DFT results

* an isolated pair of neutral Ne and Bi atoms, lowest electronic state found, head-on collision, by centre-of-mass energy: scalar-relativistic CCSD(T) (remark: not checked against measurements) distance of closest approach at 300 eV 0.777 Å, distance of closest approach at 1000 eV 0.543 Å, distance of closest approach at 3000 eV 0.3711 Å
* an isolated pair of neutral S and Se atoms, lowest electronic state found, head-on collision, by centre-of-mass energy: scalar-relativistic r2SCAN (remark: not checked against measurements) distance of closest approach at 1 eV 1.598 Å, distance of closest approach at 3 eV 1.546 Å, distance of closest approach at 10 eV 1.427 Å, distance of closest approach at 30 eV 1.249 Å, distance of closest approach at 100 eV 0.989 Å, distance of closest approach at 300 eV 0.733 Å